DFT results

r2SCAN meta-GGA gives PtIn7 (space group Fm-3m) an E_f of 0.02 eV/atom.